Relaxed structures from a DFT study of N on P's site at the B core of the 30° Shockley partial in BP (F-43m)

They can include metastable forms and reference structures, such as a clean host or a free molecule. Learned potentials proposed many of the starting structures, and made any amorphous part.

The defect in the dipole's cell (B288NP287, charge +1, net moment 1 μB), relaxed in r2SCAN:
576
Lattice="17.1489 -15.7539 0.7958 16.2748 15.7539 -0.6512 0 0 12.8304" pbc="T T T"
P 10.004 7.539 -0.247
B 11.875 8.194 -0.16
B 22.999 8.183 -0.199
P 13.772 4.91 -0.102
P 19.339 4.91 -0.081
B 15.627 5.562 -0.081
B 21.177 5.57 -0.123
P 15.608 7.526 -0.096
P 21.158 7.524 -0.135
B 17.462 8.176 -0.091
P 17.467 10.14 -0.072
P 11.89 10.174 -0.144
B 13.766 10.81 -0.082
B 19.318 10.789 -0.089
P 17.549 2.289 -0.01
B 13.821 2.945 -0.047
B 19.384 2.95 -0.034
P 13.81 12.777 -0.022
P 19.34 12.752 -0.039
B 15.684 13.432 0.004
P 10.335 -0.367 0.146
P 15.796 -0.332 0.087
B 12.129 0.315 0.076
B 17.627 0.326 0.07
B 10.368 -2.344 0.242
B 21.469 -2.276 0.224
P 23.421 -5.546 0.366
B 8.58 -5.027 0.377
P 8.581 -3.115 0.373
P 25.3 -2.859 0.421
P 6.722 -5.633 0.467
B 25.29 -4.864 0.453
B 4.904 -2.35 0.57
B 27.211 -2.253 0.728
P 4.954 -0.354 0.701
B 3.171 0.332 0.781
P 32.956 -0.334 0.914
B 31.137 0.339 0.955
P 3.358 2.31 0.953
B 5.26 2.951 1.03
P 27.362 -0.287 1.081
P 5.303 4.922 1.101
B 27.599 3.027 1.227
P 27.618 4.969 1.254
B 7.186 5.551 1.256
B 9.069 8.211 1.324
P 9.144 2.241 1.431
P 25.78 2.383 1.357
P 10.963 4.902 1.424
B 23.941 5.589 1.365
P 23.93 7.537 1.373
B 11.004 2.93 1.491
B 22.165 2.976 1.504
P 16.563 4.907 1.534
P 22.111 4.928 1.468
B 12.826 5.563 1.482
B 18.409 5.561 1.524
P 12.813 7.535 1.462
P 18.388 7.521 1.51
B 14.678 8.183 1.503
B 20.234 8.172 1.481
P 20.232 10.127 1.497
P 14.689 10.15 1.523
B 16.551 10.8 1.542
P 7.673 -0.542 1.597
P 14.767 2.288 1.584
P 20.331 2.299 1.565
B 16.611 2.945 1.582
P 16.589 12.766 1.597
B 18.446 13.424 1.591
P 14.942 -13.432 1.736
B 16.807 -12.77 1.734
P 13.029 -0.342 1.714
P 18.571 -0.327 1.683
P 24.069 -0.275 1.691
B 9.384 0.291 1.716
B 14.86 0.325 1.684
B 20.397 0.337 1.66
P 16.861 -10.807 1.8
B 18.724 -10.154 1.82
B 13.183 -10.138 1.85
P 18.743 -8.187 1.847
B 15.034 -7.529 1.842
P 15.021 -5.569 1.832
B 16.866 -4.913 1.823
P 11.29 -2.979 1.848
P 16.824 -2.95 1.779
B 13.115 -2.305 1.789
B 18.667 -2.291 1.779
P 13.19 -8.183 1.869
B 20.606 -7.535 1.889
P 20.6 -5.564 1.874
B 11.321 -4.939 1.885
B 22.462 -4.901 1.934
P 22.429 -2.929 1.872
B 24.281 -2.232 1.931
P 24.352 -8.21 2.031
B 9.499 -7.563 1.967
P 9.491 -5.621 1.974
B 7.649 -2.438 1.964
B 25.764 0.534 1.973
P 26.233 -5.55 2.098
B 5.8 -4.985 2.094
P 5.81 -3.04 2.126
B 28.116 -4.922 2.248
P 28.158 -2.951 2.314
B 6.023 0.294 2.276
B 30.057 -2.313 2.388
P 2.264 -0.343 2.367
B 0.447 0.333 2.408
P 30.245 -0.334 2.546
B 28.468 0.341 2.615
P 6.21 2.259 2.627
P 28.514 2.334 2.768
B 8.129 2.867 2.941
P 8.131 4.87 2.904
B 26.7 5.619 2.878
B 24.842 3.11 2.952
P 24.845 5.01 2.966
B 10.005 5.548 2.993
P 10.005 7.538 2.961
B 23.005 8.174 3.008
P 11.963 2.277 3.143
P 23.064 2.334 3.116
P 13.77 4.909 3.108
P 19.344 4.91 3.127
B 15.626 5.561 3.128
B 21.183 5.569 3.085
P 15.609 7.526 3.113
P 21.162 7.523 3.073
B 11.877 8.188 3.052
B 17.464 8.177 3.118
P 17.47 10.141 3.137
P 11.893 10.164 3.068
B 13.767 10.806 3.13
B 19.324 10.791 3.119
B 23.091 0.357 3.237
P 17.558 2.29 3.196
B 13.817 2.943 3.165
B 19.397 2.95 3.171
P 13.813 12.773 3.191
P 19.356 12.756 3.167
B 15.683 13.43 3.218
P 17.717 -13.437 3.329
P 15.809 -0.33 3.295
P 21.304 -0.316 3.293
B 12.07 0.315 3.306
B 17.641 0.327 3.278
B 14.07 -12.758 3.377
B 19.592 -12.776 3.358
P 14.1 -10.798 3.432
P 19.646 -10.81 3.425
B 15.949 -10.146 3.416
P 15.961 -8.183 3.441
B 17.813 -7.531 3.447
P 17.802 -5.566 3.437
B 14.092 -4.917 3.437
P 14.052 -2.957 3.395
P 19.613 -2.948 3.407
B 15.887 -2.294 3.372
B 21.459 -2.279 3.431
P 10.234 -0.373 3.376
B 21.522 -10.166 3.488
P 10.429 -8.198 3.545
P 21.543 -8.19 3.509
B 12.267 -7.534 3.485
P 12.255 -5.581 3.478
B 19.655 -4.913 3.458
B 10.353 -2.33 3.454
B 23.415 -7.539 3.601
P 23.42 -5.55 3.57
B 8.555 -4.962 3.59
P 8.541 -3.001 3.589
P 25.306 -2.874 3.611
P 6.721 -5.629 3.674
B 25.294 -4.871 3.655
B 4.938 -2.355 3.778
B 27.236 -2.267 3.907
P 5.074 -0.374 3.885
B 25.804 0.534 3.874
B 3.241 0.321 3.963
P 32.949 -0.337 4.144
P 27.486 -0.299 4.161
B 31.136 0.337 4.184
P 3.368 2.303 4.154
B 5.265 2.942 4.227
P 5.306 4.918 4.304
B 27.619 3.034 4.395
P 25.802 2.393 4.465
P 27.627 4.973 4.451
B 7.188 5.549 4.462
B 9.068 8.211 4.532
P 9.118 2.231 4.647
P 10.957 4.897 4.634
B 23.936 5.609 4.602
P 23.928 7.547 4.602
B 10.991 2.921 4.701
B 22.147 2.97 4.729
P 16.566 4.907 4.742
P 22.109 4.927 4.685
B 12.823 5.559 4.692
B 18.412 5.559 4.732
P 12.812 7.532 4.672
P 18.389 7.519 4.718
B 14.678 8.181 4.713
B 20.235 8.168 4.691
P 14.69 10.148 4.733
P 20.23 10.122 4.708
P 24.188 -0.268 4.774
P 14.774 2.289 4.79
P 20.324 2.298 4.789
B 16.62 2.945 4.79
B 16.552 10.8 4.75
P 16.592 12.766 4.804
B 18.451 13.423 4.796
P 13.046 -0.34 4.904
P 18.571 -0.328 4.906
B 14.871 0.326 4.881
B 20.396 0.335 4.884
P 14.965 -13.431 4.957
B 16.819 -12.768 4.953
P 16.864 -10.804 5.011
B 18.725 -10.151 5.031
B 15.037 -7.526 5.05
P 15.022 -5.567 5.042
B 16.867 -4.912 5.032
P 11.294 -2.979 5.048
P 16.824 -2.949 4.989
B 13.119 -2.304 4.992
B 18.667 -2.292 4.99
B 9.275 0.28 4.985
B 13.19 -10.133 5.054
P 13.194 -8.18 5.077
P 18.744 -8.184 5.055
B 20.608 -7.532 5.097
P 20.604 -5.56 5.081
B 11.324 -4.938 5.087
B 22.468 -4.897 5.138
P 22.443 -2.92 5.072
B 24.308 -2.225 5.117
P 24.352 -8.212 5.237
B 9.501 -7.563 5.163
P 9.494 -5.622 5.162
P 26.231 -5.551 5.306
B 5.798 -4.997 5.309
B 7.623 -2.432 5.262
P 5.799 -3.051 5.354
B 28.112 -4.921 5.457
P 28.151 -2.949 5.518
B 30.044 -2.31 5.598
P 2.289 -0.343 5.558
B 0.468 0.333 5.606
B 5.91 0.312 5.55
P 7.612 -0.539 5.664
P 30.184 -0.326 5.767
B 28.366 0.366 5.813
P 6.185 2.271 5.849
P 28.484 2.342 5.966
P 8.126 4.874 6.115
B 26.708 5.613 6.083
B 8.119 2.877 6.153
B 24.899 2.994 6.176
P 24.877 4.946 6.172
B 10.003 5.55 6.202
P 10.004 7.54 6.17
B 23.005 8.169 6.228
P 11.972 2.278 6.346
P 23.096 2.319 6.327
P 13.772 4.91 6.315
P 19.345 4.908 6.34
B 15.627 5.561 6.336
B 21.184 5.566 6.298
P 15.609 7.526 6.321
P 21.162 7.52 6.285
B 11.875 8.192 6.261
B 17.463 8.176 6.326
P 17.467 10.139 6.345
P 11.89 10.171 6.278
B 13.765 10.81 6.337
B 19.318 10.788 6.328
B 23.234 0.365 6.411
P 17.56 2.289 6.412
B 13.822 2.945 6.369
B 19.401 2.948 6.391
P 13.809 12.777 6.398
P 19.341 12.751 6.379
B 15.683 13.432 6.425
P 17.725 -13.437 6.541
P 15.8 -0.331 6.508
P 21.385 -0.317 6.481
B 12.128 0.315 6.492
B 17.634 0.326 6.492
B 14.057 -12.762 6.584
B 19.599 -12.778 6.566
P 14.096 -10.799 6.64
P 19.649 -10.812 6.632
B 15.947 -10.147 6.625
P 15.961 -8.183 6.649
P 17.805 -5.564 6.644
B 14.089 -4.917 6.645
P 14.049 -2.955 6.604
P 19.622 -2.943 6.613
B 15.884 -2.294 6.581
B 21.476 -2.279 6.634
P 10.335 -0.367 6.561
B 21.524 -10.169 6.694
P 21.544 -8.191 6.716
B 12.266 -7.535 6.693
B 17.815 -7.53 6.655
P 12.251 -5.58 6.686
B 19.66 -4.91 6.666
B 10.368 -2.344 6.658
P 10.425 -8.194 6.752
B 23.416 -7.539 6.808
P 23.419 -5.55 6.777
B 8.581 -5.029 6.793
P 8.581 -3.117 6.789
P 25.296 -2.867 6.819
P 6.725 -5.641 6.888
B 25.29 -4.868 6.864
B 4.905 -2.351 6.987
B 27.213 -2.27 7.113
P 4.954 -0.355 7.118
B 3.171 0.332 7.2
P 32.953 -0.334 7.342
P 27.409 -0.306 7.386
B 31.131 0.339 7.381
P 3.358 2.31 7.371
B 5.26 2.952 7.446
P 5.302 4.923 7.517
B 27.617 3.034 7.615
P 27.624 4.974 7.664
B 7.186 5.552 7.672
B 9.067 8.214 7.741
P 9.144 2.241 7.846
P 25.805 2.412 7.827
P 10.962 4.902 7.84
B 23.958 5.561 7.814
P 23.939 7.522 7.813
B 25.799 0.534 7.919
B 11.003 2.93 7.905
B 22.192 2.966 7.948
P 16.564 4.906 7.949
P 22.121 4.919 7.893
B 12.825 5.563 7.898
B 18.411 5.56 7.94
P 12.813 7.535 7.88
P 18.389 7.52 7.926
B 14.677 8.183 7.92
B 20.235 8.171 7.898
P 20.233 10.126 7.913
P 14.687 10.151 7.941
P 7.673 -0.542 8.012
P 14.768 2.288 7.999
P 20.351 2.296 8.002
B 16.613 2.944 7.998
B 16.549 10.801 7.959
P 16.587 12.767 8.015
B 18.444 13.424 8.008
P 13.028 -0.342 8.129
P 18.593 -0.327 8.101
P 24.122 -0.291 8.104
B 9.383 0.291 8.131
B 14.86 0.325 8.1
B 20.434 0.334 8.076
P 14.943 -13.432 8.171
B 16.808 -12.77 8.164
P 16.861 -10.806 8.22
B 18.724 -10.154 8.238
P 15.023 -5.568 8.248
B 16.869 -4.911 8.239
P 16.829 -2.948 8.195
B 13.114 -2.306 8.205
B 18.675 -2.291 8.195
B 13.187 -10.136 8.264
P 13.192 -8.182 8.285
P 18.744 -8.186 8.263
B 15.036 -7.528 8.257
B 20.608 -7.534 8.305
P 20.603 -5.562 8.289
B 11.321 -4.94 8.301
B 22.466 -4.9 8.348
P 11.29 -2.98 8.264
P 22.436 -2.927 8.284
B 24.298 -2.243 8.345
P 24.351 -8.209 8.447
B 9.502 -7.566 8.384
P 9.492 -5.623 8.39
B 7.649 -2.438 8.379
P 26.229 -5.545 8.515
B 5.801 -4.986 8.51
P 5.811 -3.041 8.541
B 28.107 -4.909 8.669
P 28.139 -2.928 8.732
B 6.025 0.294 8.692
B 30.04 -2.305 8.805
P 2.261 -0.342 8.786
B 0.442 0.333 8.829
P 30.197 -0.324 8.968
B 28.396 0.371 9.02
P 6.211 2.259 9.042
P 28.444 2.342 9.2
P 8.131 4.871 9.32
B 26.703 5.619 9.296
B 8.13 2.868 9.357
P 24.881 4.948 9.429
B 10.005 5.55 9.408
P 10.004 7.541 9.377
B 23.006 8.175 9.428
P 13.769 4.908 9.522
P 19.345 4.908 9.543
B 15.625 5.561 9.543
B 21.185 5.567 9.501
P 15.608 7.526 9.528
P 21.162 7.522 9.489
B 11.874 8.194 9.467
B 17.463 8.177 9.532
P 11.887 10.174 9.485
B 13.762 10.813 9.545
B 19.323 10.792 9.534
P 11.962 2.277 9.557
P 17.557 2.289 9.612
P 23.119 2.327 9.576
B 13.815 2.942 9.578
B 19.395 2.947 9.589
B 24.978 2.987 9.595
P 17.47 10.142 9.551
P 13.801 12.781 9.608
P 19.356 12.757 9.582
B 15.674 13.433 9.633
P 15.812 -0.331 9.708
P 21.349 -0.316 9.714
B 12.069 0.314 9.72
B 17.646 0.326 9.69
B 23.163 0.371 9.669
P 17.717 -13.436 9.751
B 14.032 -12.759 9.811
B 19.593 -12.775 9.777
P 19.647 -10.809 9.842
B 15.942 -10.149 9.834
P 14.052 -2.958 9.81
P 19.621 -2.944 9.824
B 15.887 -2.295 9.786
B 21.474 -2.275 9.848
P 10.234 -0.373 9.791
P 14.088 -10.803 9.852
B 21.522 -10.165 9.904
P 15.957 -8.186 9.857
P 21.544 -8.188 9.925
B 12.265 -7.538 9.901
B 17.813 -7.531 9.863
P 12.254 -5.583 9.894
P 17.803 -5.566 9.852
B 14.091 -4.919 9.852
B 19.659 -4.91 9.874
B 10.353 -2.33 9.869
P 10.428 -8.2 9.961
B 23.416 -7.536 10.018
P 23.421 -5.546 9.988
B 8.555 -4.962 10.006
P 8.541 -3.001 10.004
P 25.295 -2.864 10.032
P 6.721 -5.628 10.091
B 25.291 -4.866 10.077
B 4.937 -2.353 10.191
B 27.182 -2.219 10.324
P 5.075 -0.373 10.299
B 3.243 0.322 10.377
P 32.926 -0.334 10.56
P 27.382 -0.213 10.584
B 31.099 0.343 10.606
P 3.371 2.303 10.569
B 5.268 2.943 10.642
P 5.307 4.919 10.719
B 25.779 0.854 10.831
B 27.374 2.963 10.845
N 25.806 2.408 10.931
P 27.575 4.937 10.874
B 7.189 5.55 10.877
B 9.068 8.215 10.948
P 10.957 4.897 11.048
B 23.942 5.603 11.02
P 23.929 7.544 11.016
P 9.118 2.231 11.062
B 10.991 2.921 11.115
B 22.142 2.965 11.147
P 22.111 4.925 11.1
B 12.822 5.56 11.105
B 18.409 5.56 11.145
P 12.812 7.532 11.085
P 18.388 7.519 11.132
B 14.677 8.182 11.126
B 20.232 8.17 11.103
P 14.689 10.15 11.145
P 20.229 10.124 11.121
P 14.77 2.288 11.202
P 20.32 2.296 11.202
B 16.613 2.945 11.202
P 16.564 4.907 11.155
B 16.551 10.801 11.163
P 16.591 12.767 11.216
B 18.45 13.424 11.209
P 13.045 -0.341 11.317
P 18.573 -0.33 11.314
P 24.181 -0.198 11.297
B 14.869 0.325 11.293
B 20.402 0.333 11.295
P 14.942 -13.429 11.377
B 16.807 -12.769 11.369
P 16.86 -10.805 11.427
B 18.724 -10.15 11.446
B 16.863 -4.916 11.447
P 16.822 -2.952 11.403
B 13.118 -2.305 11.406
B 18.667 -2.294 11.403
B 9.276 0.28 11.4
B 13.162 -10.169 11.472
P 13.176 -8.2 11.493
P 18.745 -8.182 11.471
B 15.027 -7.54 11.465
B 20.611 -7.527 11.513
P 15.016 -5.575 11.457
P 20.609 -5.551 11.498
B 11.323 -4.939 11.502
P 11.294 -2.98 11.463
P 22.456 -2.895 11.496
B 9.5 -7.564 11.578
P 9.494 -5.623 11.577
B 22.479 -4.882 11.557
B 24.341 -2.189 11.555
P 24.352 -8.21 11.653
P 26.228 -5.545 11.723
B 5.795 -4.99 11.721
B 7.623 -2.431 11.676
P 5.798 -3.047 11.767
B 28.103 -4.9 11.868
P 28.129 -2.914 11.938
B 30.029 -2.299 12.014
P 2.288 -0.343 11.968
B 0.466 0.334 12.014
B 5.911 0.313 11.964
P 7.613 -0.538 12.079
P 30.14 -0.317 12.192
B 28.294 0.377 12.282
P 6.187 2.272 12.264
P 28.408 2.343 12.389
B 24.978 2.935 12.451
P 8.127 4.874 12.53
B 26.701 5.616 12.503
B 8.12 2.877 12.568
P 24.889 4.918 12.567
B 10.004 5.55 12.616
P 23.113 2.32 12.713
P 11.972 2.278 12.761
P 21.353 -0.315 12.91
B 23.175 0.371 12.87
P 17.726 -13.436 12.95
B 14.012 -12.763 12.986
B 19.6 -12.778 12.978
P 19.65 -10.811 13.046
B 15.939 -10.151 13.039
P 14.047 -2.957 13.018
P 19.618 -2.945 13.028
B 15.882 -2.296 12.994
P 14.082 -10.805 13.056
B 21.525 -10.168 13.108
P 15.956 -8.187 13.064
P 21.545 -8.19 13.131
B 12.262 -7.538 13.109
B 17.811 -7.532 13.07
P 12.249 -5.582 13.101
P 17.802 -5.567 13.059
B 14.087 -4.919 13.06
B 19.657 -4.91 13.081
P 10.422 -8.194 13.17
B 23.416 -7.537 13.224
